Simulation summary

the YOF(0001) (R-3m)/BiO2(111) (C2/c) interface was studied in r2SCAN+rVV10 with HSE06 band edges, where its valence band offset ΔE_v (positive if lower in BiO2) equals 0.297 eV and its conduction band offset ΔE_c (positive if lower in BiO2) equals 4.65 eV.
Within r2SCAN+rVV10 with HSE06 band edges, WSSe monolayer (Se side down) on an IrO2(110) electrode (remark: this method failed a lab check: a barrier's change between two contacts, against spectra) is found to have a Schottky barrier height for electrons of 1.86 eV and a Schottky barrier height for holes of 0.0652 eV.
the NdNbO4(110) (C2/c)/SnO2(100) (P4_2/mnm) interface was studied in r2SCAN+rVV10, where its ideal work of separation (W_sep) equals 1.30 J m⁻², its shortest distance across the interface equals 2.05 Å and its interface dipole barrier equals -2.27 eV.
the Be(0001) (P6_3/mmc)/Al5C3N(0001) (P6_3/mmc) interface was studied in r2SCAN+rVV10 (remark: this method failed a lab check: work of separation), where its ideal work of separation (W_sep) equals 0.894 J m⁻².
the NbN(10-10) (P-6m2)/NaH(100) (Fm-3m) interface was studied in r2SCAN+rVV10, where its shortest distance across the interface equals 1.91 Å and its interface dipole barrier equals 1.81 eV.
Within r2SCAN+rVV10 with HSE06 band edges, Rh(111) in contact with polar orthorhombic hafnia-structured ZrO2(210) is found to have a Schottky barrier height for electrons of 2.53 eV.
Within r2SCAN+rVV10, the CrO2(110) (P4_2/mnm)/TiO2(110) (P4_2/mnm) interface, coincidence cell 2 is found to have a shortest distance across the interface of 1.91 Å and an interface dipole barrier of -0.726 eV.
Mo2Ni3P in R-3m was studied in DFT (r2SCAN), where its crystal density equals 9.34 g cm⁻³, its energy above the lowest-energy combination of other phases equals -6 meV per atom, its cohesive energy E_c equals 5.09 eV atom⁻¹ and its electronic DOS g(E_F) equals 0.65 per eV per atom. When Mo2Ni3P (MgZn2 type, P63/mmc) is measured, the density is 9.15 g/cm³ (X-ray density, X-ray diffraction).
SiGe(100) covered by Zr5Ge3 was studied in DFT (r2SCAN), where its interfacial energy γ equals 0.747 J m⁻².
Within r2SCAN+rVV10, RuPtBe2 in Fm-3m (partner: Cu(111)) is found to have a DFT (r2SCAN+rVV10) work of adhesion to the copper (111) surface of 4.01 J m⁻².
Within r2SCAN+rVV10 with HSE06 band edges, I41/amd HfSiO4(100) on Imma Zn2SnO4(001) [spinel (100)] is found to have a valence band offset ΔE_v (positive if lower in Zn2SnO4) of -2.00 eV and a conduction band offset ΔE_c (positive if lower in Zn2SnO4) of 2.47 eV.
the PrMg2(100) (Fd-3m)/SrSe(100) (Fm-3m) interface was studied in r2SCAN+rVV10 with HSE06 band edges (remark: this method failed a lab check: a barrier's change between two metals on one substrate; 4f levels left out), where its Schottky barrier height for electrons equals 0.341 eV and its Schottky barrier height for holes equals 2.60 eV.
Within r2SCAN+rVV10, the Pt(110) (Fm-3m)/BeTe(110) (F-43m) interface (remark: this method failed a lab check: work of separation) is found to have an ideal work of separation (W_sep) of 2.20 J m⁻².
Within DFT (r2SCAN), δ-tantalum nitride in Fm-3m is found to have a net magnetization of 0.00 Bohr magnetons per atom.
the Fe(100) (Im-3m)/CaS(100) (Fm-3m) interface was studied in r2SCAN+rVV10, where its shortest distance across the interface equals 3.33 Å and its interface dipole barrier equals 1.43 eV.
Within r2SCAN+rVV10, the Co2MnSi(110) (Fm-3m)/MgAl2O4(110) (Fd-3m) interface (remark: this method failed a lab check: work of separation) is found to have an ideal work of separation (W_sep) of 1.49 J m⁻².